Computed values

triclinic Cs₂PaNp₃O₁₂ in P-1
functional: r²SCAN
magnetisation: 0.066 T

hexagonal Cs₃AuO in P6₃/mmc
functional: GW (G0W0@r2SCAN)
quasiparticle weight at valence top: 0.66
quasiparticle weight at conduction bottom: 0.80
theoretical band gap with spin-orbit coupling: 2.50 eV
theoretical least direct gap with spin-orbit coupling: 2.50 eV

rhombohedral Ga₂Al₅ in R-3m
functional: r²SCAN
interband ε2 (0.5 eV): 351
interband ε2 (0.75 eV): 104
interband ε2 (1 eV): 42
interband ε2 (1.25 eV): 21
interband ε2 (1.5 eV): 12
interband ε2 (2 eV): 5.1

Pd8Pt3Au in P-1
functional: r²SCAN
volume: 15.2 Å³ per atom

hexagonal Sc₃Pt₂Au₃ in P-62m
functional: r²SCAN
plasma frequency: 3.81 eV
rms Fermi velocity: 3.53 ×10⁵ m/s
resistivity times mean free path: 15.0 ×10⁻¹⁶ Ω m²
lowest plasma frequency: 3.33 eV
highest plasma frequency: 4.64 eV
resistivity times mean free path along best axis: 12.6 ×10⁻¹⁶ Ω m²

CaFe2O4-type NaTi₂O₄
functional: r2SCAN+U
wavelength (dip in reflectance): 630 nm
reflectance (dip in reflectance): 11 %

Sc4Pd7Ge6 in Im-3m
functional: r²SCAN
unscreened plasma energy of free electrons: 2.65 eV
lowest plasmon: 15.97 eV
plasmonic quality −ε1/ε2 at 633 nm: 0.31
sunlight absorbed by an opaque piece: 42 %
daylight through a 10 nm film: 32 %
mean interband ε2 from 800 to 2500 nm: 42

monoclinic Zr₂W₂C₃ in C2/m
functional: r²SCAN
bulk modulus: 235 GPa

orthorhombic CaScF₅ in Immm
functional: HSE
theoretical least direct gap: 9.06 eV
theoretical band gap with spin-orbit coupling: 9.06 eV

C10H7F2MnO2 in P-1
functional: r2SCAN+rVV10 shifted to the HSE06 gap
refractive index at long wavelengths: 1.79
electronic permittivity: 3.22
refractive index at 589 nm: 1.83
birefringence at long wavelengths: 0.110
birefringence at 589 nm: 0.119
Abbe number: 30

orthorhombic Cu₈GeS₆
functional: r²SCAN
mean Bader basin volume (Cu): 12.9 Å³
mean Bader basin volume (Ge): 11.6 Å³
mean Bader basin volume (S): 20.4 Å³

orthorhombic Ni₅MnO₄(BO₃)₂ in Pmc2₁
functional: r2SCAN+U
plasma frequency: 0.99 eV
rms Fermi velocity: 1.30 ×10⁵ m/s
resistivity times mean free path: 76.3 ×10⁻¹⁶ Ω m²
lowest plasma frequency: 0.69 eV
highest plasma frequency: 1.34 eV
resistivity times mean free path along best axis: 50.5 ×10⁻¹⁶ Ω m²

WPt12Al3 in P4/mmm
functional: r²SCAN
remark: metallic, and in good metals electrons carry most of the heat
bulk over shear modulus: 2.58
longitudinal sound speed: 4.58 km/s
transverse sound speed: 2.32 km/s
mean sound speed: 2.60 km/s
Debye temperature: 314 K
minimum lattice thermal conductivity: 0.85 W/(m K)

orthorhombic Hf₂NiSi₃ in Fmmm
functional: r²SCAN
mean Bader basin volume (Hf): 13.7 Å³
mean Bader basin volume (Ni): 15.7 Å³
mean Bader basin volume (Si): 16.4 Å³

rhombohedral Sc₃Se₄ in R-3m
functional: r2SCAN+rVV10
mean Bader charge (Sc): 1.71 e
mean Bader charge (Se): -1.28 e

orthorhombic Hf₂ZnAl in Amm2
functional: r²SCAN
resistivity times mean free path along worst axis: 19.5 ×10⁻¹⁶ Ω m²